| crystal | space group | method | remark | E_form [eV/atom] |
|---|---|---|---|---|
| W2NbCN2 | Imm2 | r²SCAN+SOC | - | -0.5 |
| orthorhombic iron rhodium | Pmma | RPA@PBEsol | not the ground state; doubtful: it includes the strain energy of another functional's geometry | 0.0 |
| tetragonal Cu4HfTe4 | I-42m | BLYP | doubtful: it includes the strain energy of another functional's geometry | -0.3 |
| AgHg2InTeSe3 | Cm | HSE06 | - | -0.4 |
| tetragonal ZrTaRu | I4mm | AM05 | doubtful: it includes the strain energy of another functional's geometry | -0.3 |
| monoclinic LaHf2Cd3In6 | C2/m | r2SCAN | - | -0.3 |
| cubic YRu | Pm-3m | r²SCAN+SOC | - | -0.3 |
| orthorhombic YScN2 | Pmmn | N12 | - | -1.6 |
| orthorhombic Zr2SiGe | Pmn21 | r2SCAN | - | -0.9 |
| Pb2GeSSe2 | Imm2 | SevenNet-l3i5 (machine-learned potential) | - | -0.4 |
| monoclinic AgHgPO4 | Pc | PBEsol | - | -1.2 |
| cubic HfIr3 | Pm-3m | optB88-vdW | - | -0.8 |
| hexagonal MgScZn | P-62m | BEEF-vdW | - | -0.2 |
| tetragonal TiNb2Fe2Pd | I4mm | GAM | - | 0.0 |
| tetragonal NbRh2Pt | P4/mmm | PBEsol+SOC | doubtful: it includes the strain energy of another functional's geometry | -0.6 |
| V4AuGa | Cmmm | MACE-MPA-0 (machine-learned potential) | - | -0.1 |
| monoclinic RbNaMgO2 | C2/c | AM05 | - | -1.8 |
| orthorhombic gallium orthoniobate | Cmcm | PBEsol | - | -2.3 |
| hexagonal TiTaAl | P63/mmc | r2SCAN | - | -0.4 |
| orthorhombic K2OsO2Br2Cl2 | Fmmm | PBEsol | - | -1.2 |
| A15 V3Ga | Pm-3n | HSE06 | - | -0.2 |
| Cd3Hg5S6Se2 | P3m1 | PET-OMat-S (machine-learned potential) | - | -0.3 |
| rhombohedral WTa2VC3 | R3m | SevenNet-0 (machine-learned potential) | - | -0.5 |
| Ni3PdZn4As4 | P-43m | HSE06 | - | -0.3 |